Calculated properties

NiRuGeSi (space group Pm, no. 6) was studied in MACE-MPA-0 (machine-learned potential), where its enthalpy of formation equals -0.42 eV atom⁻¹.